{"compound": "LaAgV2O6", "space_group": "P4/mmm, no. 123", "method": "PBE", "theoretical energy gap [eV]": 0.00}